First-principles data

- Sc14HfTi (Amm2), neutral Ti interstitial, 32-atom cell, from the pure elements: MACE-MPA-0 (machine-learned potential) defect formation energy 1.87 eV
- ScNi5Ga7 (Imm2): BEEF-vdW (remark: doubtful: it includes the strain energy of another functional's geometry) energy of formation -0.40 eV per atom
- Nb₃TaP₄ (P1, no. 1), neutral niobium monovacancy (site 3 of 4), 32-atom supercell, referenced to the pure elements: HSE (remark: doubtful: it includes the strain energy of another functional's geometry) defect formation energy 5.38 eV
- Sn₂RhCa (Cmcm, no. 63): r2SCAN+SOC volume 22.2 Å³ per atom
- Ti₁₃Ba₂O₂₂ (Cmce, no. 64): DFT-LDA computed gap between filled and empty levels 0.000 eV
- chalcopyrite ZnSiSb₂, (110) facet, film 10.7 angstroms in thickness: optB88-vdW computed band gap 0.30 eV
- SnVS₄ (P2/c, no. 13), 2D slab, 1L: HSE06+D3(BJ) net moment 0.17 μB per atom
- GaZnMg (C2/m, no. 12): PET-MAD-S 1.6 (machine-learned potential) shear modulus (Hill average) 19.80 GPa, Young's modulus (Hill average) 53.80 GPa, Poisson's ratio (Hill average) 0.358, longitudinal speed of sound in a polycrystal 4.221 km/s, transverse speed of sound in a polycrystal 1.983 km/s, elastic Debye temperature 255.8 K
- Al₃Co₂₀B₆ (Fm3̄m, no. 225), oxygen substitutional on boron, 1 in every 6 substituted: HSE (remark: doubtful: it includes the strain energy of another functional's geometry) substitution energy -1.05 eV
- RhMg₂, slab cut parallel to the (110) plane, ≈11 Å thick, Mg → Ti substitution at the outermost Mg sites: GGA-PBEsol density of states within about 0.2 eV of the Fermi level 0.795 states/eV per atom
- BaSi (Pnma, no. 62), neutral barium monovacancy, periodic cell with 32 atoms: r2SCAN+SOC density of states within about 0.4 eV of the Fermi level 0.387 states/eV per atom
- MnCu₄Si₂S₇ (P1, no. 1), neutral sulfur monovacancy (site 2 of 4), 28-atom supercell, referenced to the pure elements: HSE defect formation energy 2.89 eV
- CdS (P1, no. 1), neutral sulfur monovacancy (site 2 of 6), 36-site supercell, μ_Cd at the Cd-rich limit: HSE (remark: doubtful: it includes the strain energy of another functional's geometry) defect formation energy 1.21 eV
- Al₂In₄B₂Sb₇As (Imm2, no. 44): MACE-MPA-0 (machine-learned potential) volume 29.0 Å³ per atom
- AlLaGe₂ (Cmcm, no. 63), (001) facet, film 9.4 angstroms in thickness: r²SCAN (remark: doubtful) density of states within about 0.2 eV of the Fermi level 0.265 states/eV per atom
- Ag2AuSn (Cmcm): GGA-PBEsol (remark: doubtful: the cell and its end members may not have kept one structure) energy of mixing from Au3Sn and Ag3Sn in the Cmcm structure -18.70 meV/atom
- HfGe₂ (C2/c, no. 15), antimony substitutional on germanium (8-fold site), 1 in every 20 substituted: SOGGA11 (remark: doubtful: it includes the strain energy of another functional's geometry) substitution energy 0.73 eV
- Hf5C3Sn2 (P-1), neutral Sn-on-Hf antisite (site 2 of 3), 30-atom cell, from the pure elements: OFR2 (remark: doubtful: it includes the strain energy of another functional's geometry) defect formation energy 4.41 eV
- InZrSc (I4mm, no. 107), (100) facet, film 8.2 angstroms in thickness: HSE (remark: doubtful: it includes the strain energy of another functional's geometry) surface energy 1.63 J/m²
- Pb₇S₃Se₃Te (P1, no. 1), neutral interstitial tellurium, 28-atom supercell, referenced to the pure elements: DFT-LDA (remark: doubtful: it includes the strain energy of another functional's geometry) defect formation energy 1.24 eV
- Y₄SeS₂ (R3̄m, no. 166), bromine substitutional on sulfur, 1 in every 8 substituted: BEEF-vdW density of states within about 0.4 eV of the Fermi level 0.626 states/eV per atom
- CuTeSe (P2₁3, no. 198), (001) facet, film 9.4 angstroms in thickness: PET-MAD-S 1.6 (machine-learned potential) surface energy 0.16 J/m²
- Ti₂CaO₄ (Cmcm, no. 63), sodium substitutional on titanium, 1 in every 12 substituted: PBEsol+DMFT largest lasting moment of a d shell in the paramagnet 0.558 μB, largest instantaneous moment of a d shell 1.389 μB
- SrAg2Te2 (I4/mmm), (100) surface, 4.2 Å film: r²SCAN electron affinity 3.25 eV